Simulation summary

At the r²SCAN+rVV10 level, ZnBe2Se3 (Cc) shows a volume of 18.7 Å^3/atom.
According to r²SCAN, a (0 0 1) slab of orthorhombic Gd1 N2 O1 Ta1 (#33) has a γ$_{surf}$ of 1.60 J/m².
According to r²SCAN+D4, orthorhombic Ac2 H1 O2 P1 (#57) has a heat of formation of -2.49 eV/atom.
According to r²SCAN, trigonal Ga2 P1 Te1 (#164) has a volume of 25.9 Å^3/atom.
At the r²SCAN+rVV10 level, a (1 1 2) slab of tetragonal Cl4 Cs2 Sn1 (#139) shows a γ$_{surf}$ of 0.16 J/m².
According to PET-MAD, anharmonic (SCPH), static frequency at 300 K, on a structure that the potential relaxed and DFT didn't, monoclinic Cd5 Cs4 Cu2 S8 (#5) (temperature: 300) has a static frequency of the lowest-lying zone-centre optic mode at 300 K by SCPH with a machine-learning interatomic potential of 27 1/cm.
At the r²SCAN+U level, FeCrO3 (R3c) shows a largest atomic magnetic moment of 3.89 μ_B, a magnetization of 0.00 T and a ferromagnetic stabilization energy relative to the lowest competing magnetic order of -140 meV per magnetic atom.
At the HSE level, orthorhombic As1 Au1 Na2 (#63) shows a theoretical band gap of 0.69 eV.
At the AMSET without the carriers' screening of phonons (r²SCAN's bands fitted to HSE06's, with spin-orbit coupling) level, rhombohedral ordered Cd$_{0.5}$Zn$_{0.5}$Te (#160) (temperature: 600, bands: hse06, carriers: holes, doping: 19) shows a p-type carrier mobility at 600 K computed with AMSET of 27 cm2/V·s, an AMSET hole mobility along the second-best axis at 600 K of 33 cm2/V·s, a Fröhlich scattering fraction for holes in the impurity-free crystal at 600 K of 94 %, a Fröhlich scattering rate for holes in the pristine material at 600 K of 112.8 per ps, an AMSET carrier mobility at a p-type doping level of 10¹⁹ cm⁻³ and T = 600 K of 22 cm2/V·s and a hole conductivity σ$_{p}$ from AMSET (10¹⁹ holes/cm³, 600 K) of 35 S/cm.
When NbCoSn (F-43m) is measured, the density is 8.51 g/cm³ (half-Heusler, polycrystal, 99.86% dense, spark plasma sintered, Archimedes). According to r²SCAN, NbCoSn half-Heusler has a density of 8.62 g/cc, a ΔE vs. competing phases of -157 meV per atom and an E$_{coh}$ per atom of 5.11 eV/atom.
At the r²SCAN level, cubic Ga1 Li2 Mg1 (#215) shows a net spin moment of 0.00 μB/atom.
At the r²SCAN level, orthorhombic Co1 W1 Zr1 (#74) shows a net spin moment of 0.00 μB/atom.